Calculated properties

clean β-Si₃N₄(0001) surface, surface N atom (bonded to H and 2 Si; 0.3 Å below the adsorbate-free surface's top heavy atom) beside reacted AsH3 (split into AsH (on N and Si), H (on Si) and H (on N)), adsorbate coverage of 0.67 per nm²
functional: HSE06 ΔSCF on r2SCAN+rVV10 geometries
remark: its lab check passed, but had no case like this; the surface is metastable, as it has a lower form; other products may be lower
N 1s core ionization energy (relative to the vacuum level of the surface with no adsorbate, calibrated using one experimental peak): 403.59 eV
N 1s relative binding energy (substrate line set to zero): 0.93 eV